compound, method, remark, lowest-barrier direction's hop activation energy [eV]
a single W adatom on Rh(111) with a quarter monolayer of N, PBEsol, not checked against measurements; the search for paths was incomplete; a lower route may have been missed; the added element's arrangement is assumed, 1.285